Calculations on the point defect Si_i in tungsten disilicide (I4/mmm) (interstitial void site, not a split interstitial, lowest-energy configuration found) with RPBE + dilute-defect thermodynamics with r2SCAN vibrations (remark: not checked against measurements; may not be converged with the cell's size) yield a log10 of the equilibrium defect concentration per lattice site at 400 °C in the stoichiometric crystal of -39.3, a log₁₀ of the thermal-equilibrium defect concentration per lattice site at 400 °C for an 0.2 at.% Si excess of -34.2 and a log₁₀ of the thermal-equilibrium defect concentration per lattice site at 400 °C for an 0.2 at.% W excess of -48.6.